1. TaF₅* on Si-terminated TaSi₂(101̄2) precovered by N(CH₃)₂* at 3.9 nm⁻², 1.53 nm² of surface per periodic cell: rev-vdW-DF2 max. Ta-F bond length (adsorbate) 1.89 Å